Relaxed structures from a DFT study of these cases:
- a layer of atomic N on the Si-terminated TaSi2(10-12) surface; 4.9 N atoms/nm²
- subsurface interstitial N under the Si-terminated TaSi2(10-12) surface
- inward diffusion of N at the Si-terminated TaSi2(10-12) surface
- outward diffusion of N at the Si-terminated TaSi2(10-12) surface
- the transition state for diffusion of N into the Si-terminated TaSi2(10-12) surface

They can include metastable forms, forms that only their symmetry keeps from distorting, and reference structures, such as a clean host or a free molecule. Many lattices were held, and may come from another functional. Learned potentials proposed many of the starting structures, and made any amorphous part.

A slab (5 N, 52 Si and 24 Ta atoms), relaxed in rev-vdW-DF2 with the first 24 atoms held:
81
Lattice="9.6002 0 0 0 10.607 0 0 0 23.9" pbc="T T F"
Si 1.147 6.573 5.538
Si 5.947 6.573 5.538
Si 3.547 10.157 5.5
Si 8.347 10.157 5.5
Si 2.4 2.47 5.988
Si 7.2 2.47 5.988
Si 3.654 5.536 6.361
Si 8.454 5.536 6.361
Ta 1.2 9.047 6.38
Ta 6 9.047 6.38
Ta 0 1.433 6.81
Ta 4.8 1.433 6.81
Ta 1.2 4.425 7.24
Ta 6 4.425 7.24
Si 3.654 7.937 7.259
Si 8.454 7.937 7.259
Si 2.4 0.395 7.632
Si 7.2 0.395 7.632
Si 3.547 3.315 8.12
Si 8.347 3.315 8.12
Si 1.147 6.899 8.082
Si 5.947 6.899 8.082
Si 0 9.819 8.569
Si 4.8 9.819 8.569
Si 1.256 2.262 8.928
Si 6.061 2.266 8.922
Ta 3.585 5.794 8.976
Ta 8.388 5.79 8.984
Ta 2.391 8.769 9.41
Ta 7.187 8.771 9.416
Ta 3.609 1.164 9.841
Ta 8.403 1.163 9.825
Si 1.243 4.674 9.816
Si 6.039 4.674 9.819
Si 4.796 7.755 10.228
Si 9.598 7.761 10.215
Si 1.137 0.052 10.71
Si 5.944 0.056 10.711
Si 3.536 3.643 10.674
Si 8.344 3.645 10.672
Si 7.169 6.582 11.149
Si 2.384 6.579 11.15
Ta 5.991 2.541 11.533
Si 8.464 9.646 11.543
Ta 1.185 2.535 11.556
Si 3.653 9.629 11.557
Ta 9.586 5.567 11.94
Ta 4.785 5.538 11.969
Si 8.419 1.438 12.433
Si 3.62 1.45 12.444
Ta 1.195 8.523 12.419
Ta 5.991 8.514 12.428
Si 2.366 4.539 12.748
Si 7.182 4.522 12.771
Si 1.132 0.378 13.292
Si 5.942 0.385 13.276
Si 3.555 7.417 13.292
Si 8.343 7.413 13.275
Si 4.844 3.342 13.718
Si 9.558 3.298 13.727
Si 1.201 6.341 14.175
Si 6.01 6.354 14.205
Ta 3.545 9.937 14.185
Ta 8.342 9.861 14.183
Ta 7.22 2.368 14.599
Ta 2.405 2.325 14.675
Ta 3.564 5.209 14.922
Ta 8.377 5.238 14.926
Si 0.941 8.68 15.095
Si 5.735 8.762 15.139
Si 0.025 1.201 15.359
N 3.634 1.069 15.499
Si 5.339 0.816 15.652
Si 3.64 7.689 15.87
Si 8.457 7.671 15.887
N 2.456 8.987 15.857
N 7.309 9.001 15.854
Si 5.789 4.504 15.999
Si 0.957 4.577 16.036
N 2.481 3.832 16.081
N 7.34 3.784 16.084

A slab (5 N, 52 Si and 24 Ta atoms), relaxed in rev-vdW-DF2 with the first 24 atoms held:
81
Lattice="9.6002 0 0 0 10.607 0 0 0 23.9" pbc="T T F"
Si 1.147 6.573 5.538
Si 5.947 6.573 5.538
Si 3.547 10.157 5.5
Si 8.347 10.157 5.5
Si 2.4 2.47 5.988
Si 7.2 2.47 5.988
Si 3.654 5.536 6.361
Si 8.454 5.536 6.361
Ta 1.2 9.047 6.38
Ta 6 9.047 6.38
Ta 0 1.433 6.81
Ta 4.8 1.433 6.81
Ta 1.2 4.425 7.24
Ta 6 4.425 7.24
Si 3.654 7.937 7.259
Si 8.454 7.937 7.259
Si 2.4 0.395 7.632
Si 7.2 0.395 7.632
Si 3.547 3.315 8.12
Si 8.347 3.315 8.12
Si 1.147 6.899 8.082
Si 5.947 6.899 8.082
Si 0 9.819 8.569
Si 4.8 9.819 8.569
Si 1.258 2.263 8.927
Si 6.065 2.266 8.923
Ta 3.588 5.79 8.98
Ta 8.386 5.793 8.981
Ta 2.392 8.77 9.416
Ta 7.187 8.772 9.412
Ta 3.608 1.166 9.841
Ta 8.408 1.164 9.836
Si 1.243 4.67 9.815
Si 6.035 4.677 9.816
Si -0.001 7.753 10.221
Si 4.799 7.753 10.219
Si 1.146 0.051 10.716
Si 5.937 0.052 10.71
Si 3.531 3.646 10.669
Si 8.338 3.647 10.672
Si 2.367 6.576 11.145
Si 7.17 6.582 11.15
Ta 1.187 2.546 11.543
Ta 5.993 2.549 11.547
Si 8.446 9.614 11.542
Si 3.651 9.609 11.553
Ta 9.59 5.542 11.95
Ta 4.78 5.552 11.957
Si 3.619 1.447 12.428
Si 8.421 1.431 12.424
Ta 6 8.519 12.429
Ta 1.178 8.5 12.451
Si 7.183 4.564 12.73
Si 2.375 4.543 12.753
Si 1.137 0.37 13.268
Si 5.934 0.381 13.259
Si 3.523 7.435 13.286
Si 8.335 7.405 13.284
Si 0.004 3.356 13.715
Si 4.776 3.353 13.657
Ta 8.339 9.929 14.133
Si 1.248 6.337 14.183
Si 5.962 6.404 14.208
Ta 3.582 9.955 14.163
Ta 2.446 2.333 14.641
Ta 7.249 2.329 14.667
Ta 3.57 5.187 14.95
Ta 8.342 5.237 14.933
Si 5.818 8.848 15.137
Si 1.075 8.889 15.206
N 8.526 1.05 15.415
N 3.597 0.95 15.514
Si 0.608 0.733 15.728
Si 5.31 0.795 15.706
Si 3.629 7.712 15.717
Si 8.586 7.734 15.812
N 6.986 3.877 15.88
N 7.377 8.984 15.884
Si 0.922 4.473 15.991
N 2.519 3.858 16.093
Si 5.999 5.203 16.405

A slab (5 N, 52 Si and 24 Ta atoms), relaxed in rev-vdW-DF2 with the first 24 atoms held:
81
Lattice="9.6002 0 0 0 10.607 0 0 0 23.9" pbc="T T F"
Si 1.147 6.573 5.538
Si 5.947 6.573 5.538
Si 3.547 10.157 5.5
Si 8.347 10.157 5.5
Si 2.4 2.47 5.988
Si 7.2 2.47 5.988
Si 3.654 5.536 6.361
Si 8.454 5.536 6.361
Ta 1.2 9.047 6.38
Ta 6 9.047 6.38
Ta 0 1.433 6.81
Ta 4.8 1.433 6.81
Ta 1.2 4.425 7.24
Ta 6 4.425 7.24
Si 3.654 7.937 7.259
Si 8.454 7.937 7.259
Si 2.4 0.395 7.632
Si 7.2 0.395 7.632
Si 3.547 3.315 8.12
Si 8.347 3.315 8.12
Si 1.147 6.899 8.082
Si 5.947 6.899 8.082
Si 0 9.819 8.569
Si 4.8 9.819 8.569
Si 1.259 2.265 8.928
Si 6.06 2.267 8.922
Ta 3.587 5.794 8.98
Ta 8.391 5.795 8.977
Ta 2.389 8.773 9.41
Ta 7.189 8.772 9.417
Ta 3.605 1.163 9.835
Ta 8.408 1.164 9.83
Si 1.247 4.674 9.819
Si 6.046 4.679 9.819
Si 0.004 7.755 10.224
Si 4.797 7.751 10.221
Si 1.146 0.053 10.716
Si 5.942 0.054 10.712
Si 3.536 3.648 10.681
Si 8.336 3.654 10.664
Si 7.176 6.584 11.145
Si 2.377 6.58 11.155
Ta 6 2.546 11.542
Ta 1.204 2.55 11.554
Si 3.653 9.618 11.552
Si 8.455 9.624 11.554
Ta 4.787 5.551 11.959
Ta 9.589 5.55 11.95
Si 3.618 1.431 12.428
Si 8.433 1.423 12.404
Ta 1.203 8.514 12.432
Ta 6.001 8.513 12.414
Si 7.17 4.539 12.742
Si 2.371 4.56 12.77
Si 1.139 0.373 13.269
Si 5.922 0.362 13.263
Si 3.556 7.402 13.302
Si 8.35 7.401 13.299
Si 4.822 3.353 13.718
Si 9.563 3.366 13.692
Si 1.179 6.348 14.203
Si 6.014 6.355 14.223
Ta 3.55 9.909 14.188
Ta 8.348 9.944 14.181
Ta 7.218 2.277 14.504
Ta 2.441 2.336 14.648
Ta 8.347 5.259 14.9
Ta 3.559 5.175 14.961
Si 5.736 8.727 15.138
Si 0.925 8.744 15.177
N 3.674 1.074 15.46
N 8.481 1.138 15.471
Si 0.527 0.765 15.723
Si 5.341 0.774 15.716
Si 5.979 4.354 15.762
N 7.303 8.997 15.844
Si 3.646 7.648 15.882
Si 8.454 7.676 15.904
N 2.499 8.976 15.869
Si 0.818 4.406 16
N 2.426 3.858 16.093

A slab (5 N, 52 Si and 24 Ta atoms), relaxed in rev-vdW-DF2 with the first 24 atoms held:
81
Lattice="9.6002 0 0 0 10.607 0 0 0 23.9" pbc="T T F"
Si 1.147 6.573 5.538
Si 5.947 6.573 5.538
Si 3.547 10.157 5.5
Si 8.347 10.157 5.5
Si 2.4 2.47 5.988
Si 7.2 2.47 5.988
Si 3.654 5.536 6.361
Si 8.454 5.536 6.361
Ta 1.2 9.047 6.38
Ta 6 9.047 6.38
Ta 0 1.433 6.81
Ta 4.8 1.433 6.81
Ta 1.2 4.425 7.24
Ta 6 4.425 7.24
Si 3.654 7.937 7.259
Si 8.454 7.937 7.259
Si 2.4 0.395 7.632
Si 7.2 0.395 7.632
Si 3.547 3.315 8.12
Si 8.347 3.315 8.12
Si 1.147 6.899 8.082
Si 5.947 6.899 8.082
Si 0 9.819 8.569
Si 4.8 9.819 8.569
Si 1.255 2.261 8.928
Si 6.054 2.263 8.928
Ta 3.587 5.793 8.979
Ta 8.391 5.788 8.98
Ta 2.391 8.776 9.413
Ta 7.186 8.773 9.417
Ta 3.603 1.162 9.84
Ta 8.404 1.16 9.824
Si 1.247 4.668 9.815
Si 6.048 4.674 9.822
Si 0.003 7.748 10.22
Si 4.792 7.751 10.221
Si 1.14 0.058 10.72
Si 5.944 0.065 10.709
Si 3.541 3.642 10.686
Si 8.333 3.646 10.662
Si 7.174 6.582 11.136
Si 2.385 6.571 11.158
Ta 1.195 2.548 11.546
Si 8.466 9.627 11.531
Ta 5.981 2.547 11.559
Si 3.645 9.632 11.572
Ta -0.001 5.547 11.943
Ta 4.801 5.541 11.971
Si 8.45 1.399 12.421
Si 3.572 1.455 12.442
Ta 1.207 8.521 12.416
Ta 5.996 8.515 12.412
Si 7.192 4.535 12.768
Si 2.388 4.557 12.762
Si 5.939 0.358 13.262
Si 3.563 7.426 13.281
Si 8.345 7.38 13.278
Si 1.089 0.391 13.353
Si 9.499 3.319 13.653
Si 4.811 3.336 13.756
Ta 8.352 9.804 14.146
Si 1.187 6.343 14.186
Si 6.054 6.392 14.193
Ta 3.518 9.95 14.222
Ta 7.167 2.335 14.424
Ta 2.362 2.361 14.774
Ta 3.572 5.201 14.962
Ta 8.405 5.223 14.951
Si 0.937 8.658 15.062
Si 5.725 8.794 15.131
Si 9.319 1.216 15.403
N 3.683 1.114 15.456
Si 5.384 0.859 15.622
Si 6.02 4.415 15.718
Si 8.387 7.634 15.874
Si 3.63 7.692 15.858
N 2.43 8.974 15.862
N 7.287 8.975 15.873
N 2.326 4.105 15.995
N 0.865 2.073 16.347
Si 0.623 3.82 16.272

A slab (5 N, 52 Si and 24 Ta atoms), relaxed in rev-vdW-DF2 with the first 24 atoms held:
81
Lattice="9.6002 0 0 0 10.607 0 0 0 23.9" pbc="T T F"
Si 1.147 6.573 5.538
Si 5.947 6.573 5.538
Si 3.547 10.157 5.5
Si 8.347 10.157 5.5
Si 2.4 2.47 5.988
Si 7.2 2.47 5.988
Si 3.654 5.536 6.361
Si 8.454 5.536 6.361
Ta 1.2 9.047 6.38
Ta 6 9.047 6.38
Ta 0 1.433 6.81
Ta 4.8 1.433 6.81
Ta 1.2 4.425 7.24
Ta 6 4.425 7.24
Si 3.654 7.937 7.259
Si 8.454 7.937 7.259
Si 2.4 0.395 7.632
Si 7.2 0.395 7.632
Si 3.547 3.315 8.12
Si 8.347 3.315 8.12
Si 1.147 6.899 8.082
Si 5.947 6.899 8.082
Si 0 9.819 8.569
Si 4.8 9.819 8.569
Si 1.254 2.26 8.924
Si 6.062 2.264 8.919
Ta 3.582 5.794 8.978
Ta 8.387 5.791 8.987
Ta 2.388 8.773 9.411
Ta 7.188 8.769 9.42
Ta 3.607 1.16 9.833
Ta 8.405 1.159 9.833
Si 1.236 4.671 9.815
Si 6.036 4.675 9.817
Si -0.001 7.756 10.221
Si 4.795 7.751 10.226
Si 1.144 0.051 10.719
Si 5.945 0.054 10.712
Si 3.54 3.642 10.663
Si 8.331 3.64 10.67
Si 7.167 6.583 11.149
Si 2.377 6.575 11.158
Ta 1.194 2.533 11.541
Ta 5.983 2.541 11.528
Si 3.645 9.62 11.563
Si 8.455 9.628 11.552
Ta 4.788 5.538 11.966
Ta 9.581 5.552 11.951
Si 3.643 1.431 12.416
Ta 1.197 8.511 12.433
Ta 5.995 8.521 12.423
Si 8.418 1.416 12.453
Si 2.376 4.546 12.72
Si 7.167 4.521 12.774
Si 1.091 0.38 13.313
Si 5.932 0.384 13.28
Si 3.541 7.405 13.294
Si 8.338 7.416 13.286
Si 4.807 3.327 13.71
Si 9.513 3.312 13.659
Si 1.166 6.317 14.216
Si 6.01 6.375 14.186
Ta 3.532 9.916 14.198
Ta 8.341 9.856 14.188
Ta 2.427 2.272 14.568
Ta 7.185 2.375 14.584
Ta 8.351 5.223 14.933
Ta 3.492 5.149 14.952
Si 0.948 8.65 15.084
Si 5.719 8.748 15.142
Si 9.532 1.319 15.44
N 3.567 1.035 15.532
Si 5.288 0.85 15.64
N 2.3 3.876 15.928
Si 3.62 7.651 15.862
Si 8.407 7.663 15.897
N 2.445 8.95 15.875
N 7.282 9.003 15.871
Si 5.737 4.526 15.957
Si 0.601 3.623 16.133
N 7.284 3.82 16.084

A slab (5 N, 52 Si and 24 Ta atoms), relaxed in rev-vdW-DF2 with the first 24 atoms held:
81
Lattice="9.6002 0 0 0 10.607 0 0 0 23.9" pbc="T T F"
Si 1.147 6.573 5.538
Si 5.947 6.573 5.538
Si 3.547 10.157 5.5
Si 8.347 10.157 5.5
Si 2.4 2.47 5.988
Si 7.2 2.47 5.988
Si 3.654 5.536 6.361
Si 8.454 5.536 6.361
Ta 1.2 9.047 6.38
Ta 6 9.047 6.38
Ta 0 1.433 6.81
Ta 4.8 1.433 6.81
Ta 1.2 4.425 7.24
Ta 6 4.425 7.24
Si 3.654 7.937 7.259
Si 8.454 7.937 7.259
Si 2.4 0.395 7.632
Si 7.2 0.395 7.632
Si 3.547 3.315 8.12
Si 8.347 3.315 8.12
Si 1.147 6.899 8.082
Si 5.947 6.899 8.082
Si 0 9.819 8.569
Si 4.8 9.819 8.569
Si 1.251 2.26 8.924
Si 6.062 2.263 8.921
Ta 3.585 5.792 8.977
Ta 8.39 5.791 8.987
Ta 2.39 8.773 9.414
Ta 7.186 8.775 9.416
Ta 3.603 1.158 9.837
Ta 8.409 1.159 9.827
Si 1.239 4.672 9.816
Si 6.039 4.672 9.814
Si 4.793 7.752 10.225
Si 9.598 7.756 10.221
Si 1.14 0.046 10.725
Si 5.939 0.054 10.718
Si 3.532 3.639 10.662
Si 8.34 3.642 10.67
Si 7.167 6.582 11.149
Si 2.38 6.574 11.157
Ta 1.189 2.531 11.536
Ta 5.993 2.545 11.532
Si 3.643 9.62 11.571
Si 8.45 9.628 11.551
Ta 4.783 5.534 11.951
Ta 9.589 5.558 11.953
Si 3.641 1.45 12.42
Si 8.428 1.414 12.448
Ta 1.182 8.505 12.44
Ta 5.99 8.509 12.43
Si 2.383 4.532 12.738
Si 7.175 4.546 12.759
Si 1.089 0.383 13.328
Si 5.937 0.369 13.285
Si 3.535 7.396 13.295
Si 8.317 7.406 13.291
Si 4.787 3.327 13.685
Si 9.514 3.308 13.672
Si 1.21 6.289 14.218
Si 5.963 6.372 14.18
Ta 3.512 9.926 14.211
Ta 8.351 9.855 14.178
Ta 2.427 2.292 14.578
Ta 7.182 2.394 14.584
Ta 8.342 5.221 14.938
Ta 3.511 5.14 14.968
Si 0.942 8.62 15.098
Si 5.715 8.784 15.154
Si 9.494 1.326 15.449
N 3.555 1.025 15.537
Si 5.278 0.857 15.644
N 6.937 3.882 15.866
Si 8.386 7.646 15.902
Si 3.652 7.653 15.876
N 2.45 8.934 15.866
N 7.292 8.99 15.87
N 2.333 3.89 15.975
Si 0.615 3.656 16.121
Si 5.982 5.227 16.413

A slab (5 N, 52 Si and 24 Ta atoms), relaxed in rev-vdW-DF2 with the first 24 atoms held:
81
Lattice="9.6002 0 0 0 10.607 0 0 0 23.9" pbc="T T F"
Si 1.147 6.573 5.538
Si 5.947 6.573 5.538
Si 3.547 10.157 5.5
Si 8.347 10.157 5.5
Si 2.4 2.47 5.988
Si 7.2 2.47 5.988
Si 3.654 5.536 6.361
Si 8.454 5.536 6.361
Ta 1.2 9.047 6.38
Ta 6 9.047 6.38
Ta 0 1.433 6.81
Ta 4.8 1.433 6.81
Ta 1.2 4.425 7.24
Ta 6 4.425 7.24
Si 3.654 7.937 7.259
Si 8.454 7.937 7.259
Si 2.4 0.395 7.632
Si 7.2 0.395 7.632
Si 3.547 3.315 8.12
Si 8.347 3.315 8.12
Si 1.147 6.899 8.082
Si 5.947 6.899 8.082
Si 0 9.819 8.569
Si 4.8 9.819 8.569
Si 1.257 2.261 8.921
Si 6.058 2.261 8.924
Ta 3.587 5.787 8.981
Ta 8.383 5.791 8.978
Ta 2.387 8.77 9.409
Ta 7.184 8.775 9.415
Ta 3.604 1.158 9.843
Ta 8.402 1.162 9.824
Si 1.239 4.677 9.815
Si 6.043 4.673 9.824
Si 4.791 7.759 10.211
Si 9.595 7.756 10.215
Si 1.14 0.047 10.718
Si 5.939 0.051 10.745
Si 3.531 3.643 10.67
Si 8.346 3.652 10.662
Si 2.38 6.575 11.148
Si 7.17 6.586 11.139
Ta 1.189 2.535 11.537
Si 8.446 9.632 11.543
Ta 6.014 2.534 11.554
Si 3.629 9.599 11.571
Ta 9.587 5.571 11.942
Ta 4.792 5.542 11.98
Si 3.604 1.382 12.43
Si 8.45 1.408 12.412
Ta 1.194 8.507 12.428
Ta 5.981 8.521 12.411
Si 2.338 4.556 12.754
Si 7.204 4.551 12.77
Si 1.065 0.382 13.334
Si 3.547 7.407 13.294
Si 8.342 7.423 13.268
Si 5.9 0.351 13.415
Si 4.651 3.359 13.526
Si 9.506 3.311 13.68
Si 1.19 6.304 14.228
Si 6.011 6.353 14.192
Ta 3.479 9.919 14.224
Ta 8.317 9.888 14.175
Ta 7.168 2.357 14.434
Ta 2.371 2.291 14.554
Ta 8.404 5.298 14.94
Ta 3.539 5.144 14.987
Si 5.675 8.643 15.084
Si 0.906 8.656 15.059
N 5.293 3.262 15.258
Si 9.456 1.406 15.424
N 3.563 1 15.5
N 7.204 9.036 15.832
Si 3.565 7.643 15.897
Si 8.347 7.716 15.882
N 2.393 8.934 15.879
Si 5.164 1.491 15.953
Si 0.621 3.738 16.039
N 2.355 3.867 15.992
Si 6.082 4.74 16.038

A slab (5 N, 52 Si and 24 Ta atoms), relaxed in rev-vdW-DF2 with the first 24 atoms held:
81
Lattice="9.6002 0 0 0 10.607 0 0 0 23.9" pbc="T T F"
Si 1.147 6.573 5.538
Si 5.947 6.573 5.538
Si 3.547 10.157 5.5
Si 8.347 10.157 5.5
Si 2.4 2.47 5.988
Si 7.2 2.47 5.988
Si 3.654 5.536 6.361
Si 8.454 5.536 6.361
Ta 1.2 9.047 6.38
Ta 6 9.047 6.38
Ta 0 1.433 6.81
Ta 4.8 1.433 6.81
Ta 1.2 4.425 7.24
Ta 6 4.425 7.24
Si 3.654 7.937 7.259
Si 8.454 7.937 7.259
Si 2.4 0.395 7.632
Si 7.2 0.395 7.632
Si 3.547 3.315 8.12
Si 8.347 3.315 8.12
Si 1.147 6.899 8.082
Si 5.947 6.899 8.082
Si 0 9.819 8.569
Si 4.8 9.819 8.569
Si 1.256 2.268 8.92
Si 6.062 2.268 8.918
Ta 3.584 5.79 8.986
Ta 8.392 5.791 8.987
Ta 2.389 8.77 9.405
Ta 7.181 8.769 9.416
Ta 3.606 1.165 9.824
Ta 8.406 1.164 9.82
Si 1.243 4.674 9.825
Si 6.052 4.677 9.829
Si 4.788 7.741 10.221
Si 9.593 7.753 10.213
Si 5.938 0.049 10.705
Si 1.145 0.062 10.698
Si 3.546 3.653 10.678
Si 8.36 3.661 10.68
Si 2.385 6.564 11.175
Si 7.187 6.571 11.154
Ta 1.207 2.544 11.535
Ta 6.014 2.542 11.529
Si 3.631 9.647 11.541
Si 8.444 9.635 11.536
Ta 4.82 5.525 11.988
Ta 0.04 5.564 12.011
Si 3.636 1.444 12.404
Si 8.465 1.409 12.409
Ta 1.175 8.539 12.396
Ta 5.955 8.49 12.425
Si 2.422 4.479 12.796
Si 7.217 4.511 12.801
Si 3.51 7.476 13.218
Si 1.072 0.403 13.29
Si 5.922 0.36 13.262
Si 8.302 7.432 13.275
Si 4.887 3.229 13.705
Si 9.526 3.3 13.695
Si 6.073 6.336 14.239
Ta 8.302 9.878 14.159
Ta 3.538 9.991 14.177
Si 1.102 6.539 14.257
Ta 7.22 2.272 14.461
Ta 2.396 2.256 14.578
N 2.899 6.694 14.805
Ta 8.453 5.283 14.945
Si 0.866 8.849 15.047
Ta 3.639 4.849 15.122
Si 5.647 8.716 15.112
Si 9.507 1.328 15.44
N 3.633 1.094 15.529
Si 5.339 0.91 15.628
Si 6.121 4.337 15.767
N 2.349 9.181 15.838
Si 8.354 7.708 15.875
N 7.196 9.007 15.85
Si 0.575 3.632 16.111
N 2.315 3.804 16.076
Si 3.481 7.902 16.156

A slab (5 N, 52 Si and 24 Ta atoms), relaxed in rev-vdW-DF2 with the first 24 atoms held:
81
Lattice="9.6002 0 0 0 10.607 0 0 0 23.9" pbc="T T F"
Si 1.147 6.573 5.538
Si 5.947 6.573 5.538
Si 3.547 10.157 5.5
Si 8.347 10.157 5.5
Si 2.4 2.47 5.988
Si 7.2 2.47 5.988
Si 3.654 5.536 6.361
Si 8.454 5.536 6.361
Ta 1.2 9.047 6.38
Ta 6 9.047 6.38
Ta 0 1.433 6.81
Ta 4.8 1.433 6.81
Ta 1.2 4.425 7.24
Ta 6 4.425 7.24
Si 3.654 7.937 7.259
Si 8.454 7.937 7.259
Si 2.4 0.395 7.632
Si 7.2 0.395 7.632
Si 3.547 3.315 8.12
Si 8.347 3.315 8.12
Si 1.147 6.899 8.082
Si 5.947 6.899 8.082
Si 0 9.819 8.569
Si 4.8 9.819 8.569
Si 1.255 2.263 8.92
Si 6.057 2.268 8.928
Ta 3.587 5.791 8.978
Ta 8.389 5.793 8.978
Ta 2.386 8.776 9.406
Ta 7.189 8.77 9.419
Ta 3.597 1.16 9.846
Ta 8.402 1.159 9.832
Si 1.248 4.674 9.814
Si 6.047 4.681 9.82
Si 4.789 7.755 10.217
Si 9.599 7.759 10.219
Si 1.136 0.046 10.724
Si 5.949 0.052 10.679
Si 3.54 3.646 10.679
Si 8.359 3.654 10.658
Si 7.181 6.595 11.142
Si 2.378 6.58 11.153
Ta 1.203 2.537 11.534
Ta 6.024 2.526 11.574
Si 3.619 9.614 11.569
Si 8.443 9.624 11.582
Ta 9.597 5.575 11.94
Ta 4.798 5.548 11.962
Si 3.625 1.429 12.437
Si 8.465 1.409 12.405
Ta 1.19 8.519 12.432
Ta 5.963 8.517 12.42
Si 7.209 4.573 12.722
Si 2.378 4.553 12.769
Si 5.787 0.343 13.228
Si 3.544 7.393 13.287
Si 8.326 7.436 13.294
Si 1.074 0.381 13.361
Si 9.588 3.331 13.665
Si 4.82 3.384 13.7
Si 1.163 6.321 14.213
Si 6.027 6.301 14.228
Ta 3.449 9.873 14.209
Ta 8.191 9.955 14.301
Ta 7.253 2.396 14.385
Ta 2.461 2.284 14.618
N 6.404 0.599 14.914
Ta 8.382 5.234 14.89
Ta 3.523 5.132 15
Si 5.69 8.525 15.101
Si 0.862 8.642 15.08
N 3.735 0.982 15.43
Si 9.591 1.387 15.46
Si 5.983 4.225 15.775
Si 3.522 7.637 15.894
Si 8.358 7.595 15.928
N 7.197 8.877 15.924
N 2.376 8.952 15.864
Si 0.632 3.741 16.048
N 2.37 3.877 16.026
Si 5.294 1.251 16.213

A slab (5 N, 52 Si and 24 Ta atoms), relaxed in rev-vdW-DF2 with the first 24 atoms held:
81
Lattice="9.6002 0 0 0 10.607 0 0 0 23.9" pbc="T T F"
Si 1.147 6.573 5.538
Si 5.947 6.573 5.538
Si 3.547 10.157 5.5
Si 8.347 10.157 5.5
Si 2.4 2.47 5.988
Si 7.2 2.47 5.988
Si 3.654 5.536 6.361
Si 8.454 5.536 6.361
Ta 1.2 9.047 6.38
Ta 6 9.047 6.38
Ta 0 1.433 6.81
Ta 4.8 1.433 6.81
Ta 1.2 4.425 7.24
Ta 6 4.425 7.24
Si 3.654 7.937 7.259
Si 8.454 7.937 7.259
Si 2.4 0.395 7.632
Si 7.2 0.395 7.632
Si 3.547 3.315 8.12
Si 8.347 3.315 8.12
Si 1.147 6.899 8.082
Si 5.947 6.899 8.082
Si 0 9.819 8.569
Si 4.8 9.819 8.569
Si 1.252 2.253 8.874
Si 6.058 2.267 8.928
Ta 3.598 5.796 8.987
Ta 8.387 5.797 8.986
Ta 2.395 8.77 9.409
Ta 7.187 8.771 9.423
Ta 3.587 1.156 9.835
Ta 8.412 1.164 9.821
Si 1.256 4.668 9.827
Si 6.052 4.677 9.826
Si 0.002 7.758 10.235
Si 4.799 7.764 10.23
Si 1.132 0.011 10.695
Si 5.947 0.078 10.709
Si 8.322 3.649 10.678
Si 3.528 3.656 10.699
Si 2.374 6.6 11.141
Si 7.193 6.579 11.171
Ta 1.211 2.446 11.422
Ta 5.973 2.574 11.559
Si 3.639 9.643 11.573
Si 8.445 9.644 11.552
Ta 0.025 5.524 12.031
Ta 4.818 5.558 11.984
Si 8.46 1.438 12.441
Si 3.621 1.467 12.431
Ta 1.188 8.531 12.444
Ta 5.99 8.532 12.426
Si 7.205 4.521 12.825
Si 2.467 4.839 12.872
N 1.13 3.723 13.039
Si 1.047 0.41 13.343
Si 5.893 0.389 13.272
Si 3.562 7.448 13.318
Si 8.335 7.428 13.314
Si 4.792 3.354 13.759
Si 9.373 3.35 14.038
Si 6.02 6.422 14.242
Ta 8.321 9.888 14.176
Ta 3.514 9.956 14.222
Si 1.136 6.428 14.319
Ta 7.14 2.31 14.464
Ta 2.373 2.311 14.623
Ta 8.313 5.353 15.047
Ta 3.544 5.198 15.097
Si 0.922 8.726 15.09
Si 5.692 8.786 15.123
Si 9.506 1.386 15.512
Si 5.28 0.932 15.628
N 3.568 1.141 15.568
Si 5.97 4.406 15.776
Si 3.567 7.703 15.891
Si 8.352 7.77 15.934
N 2.422 9.031 15.887
N 7.231 9.097 15.884
N 2.259 3.966 15.976
Si 0.569 3.756 16.341

A slab (5 N, 52 Si and 24 Ta atoms), relaxed in rev-vdW-DF2 with the first 24 atoms held:
81
Lattice="9.6002 0 0 0 10.607 0 0 0 23.9" pbc="T T F"
Si 1.147 6.573 5.538
Si 5.947 6.573 5.538
Si 3.547 10.157 5.5
Si 8.347 10.157 5.5
Si 2.4 2.47 5.988
Si 7.2 2.47 5.988
Si 3.654 5.536 6.361
Si 8.454 5.536 6.361
Ta 1.2 9.047 6.38
Ta 6 9.047 6.38
Ta 0 1.433 6.81
Ta 4.8 1.433 6.81
Ta 1.2 4.425 7.24
Ta 6 4.425 7.24
Si 3.654 7.937 7.259
Si 8.454 7.937 7.259
Si 2.4 0.395 7.632
Si 7.2 0.395 7.632
Si 3.547 3.315 8.12
Si 8.347 3.315 8.12
Si 1.147 6.899 8.082
Si 5.947 6.899 8.082
Si 0 9.819 8.569
Si 4.8 9.819 8.569
Si 1.241 2.261 8.949
Si 6.05 2.286 8.936
Ta 3.579 5.811 8.971
Ta 8.393 5.812 8.987
Ta 2.384 8.706 9.279
Ta 7.184 8.8 9.419
Ta 8.391 1.188 9.829
Si 1.242 4.706 9.821
Si 6.049 4.703 9.827
Ta 3.567 1.156 9.915
Si 4.79 7.793 10.234
Si 9.584 7.8 10.223
Si 5.955 0.106 10.701
Si 3.545 3.687 10.68
Si 8.337 3.69 10.683
Si 0.922 0.231 10.938
N 2.418 9.934 10.89
Si 7.166 6.614 11.144
Si 2.397 6.61 11.165
Ta 5.997 2.599 11.573
Ta 1.201 2.652 11.599
Si 8.423 9.641 11.571
Si 3.869 9.881 11.858
Ta 4.809 5.586 11.983
Ta 9.593 5.614 11.96
Ta 1.231 8.614 12.424
Ta 5.993 8.572 12.443
Si 8.421 1.486 12.461
Si 3.625 1.637 12.508
Si 2.402 4.633 12.785
Si 7.194 4.585 12.786
Si 3.571 7.487 13.302
Si 8.34 7.476 13.295
Si 5.963 0.431 13.37
Si 1.075 0.468 13.482
Si 9.514 3.368 13.733
Si 4.854 3.395 13.793
Si 1.184 6.396 14.197
Si 6.029 6.446 14.225
Ta 8.355 9.922 14.209
Ta 3.542 10.047 14.382
Ta 7.185 2.407 14.509
Ta 2.429 2.384 14.697
Ta 8.379 5.332 14.932
Ta 3.527 5.208 15.015
Si 0.936 8.694 15.086
Si 5.716 8.808 15.181
Si 9.471 1.435 15.539
Si 5.326 1.022 15.701
N 3.591 1.157 15.68
Si 6.008 4.487 15.77
Si 3.616 7.685 15.906
Si 8.381 7.724 15.902
N 2.426 8.979 15.909
N 7.278 9.064 15.903
N 2.281 4.028 16.018
Si 0.555 3.774 16.123
